Computed values

PBE-D3(BJ) run on ATO-type SiO2 at 355 K and 1.6 bar finished: energy with respect to the quartz polymorph = 8.5 kJ/mol per T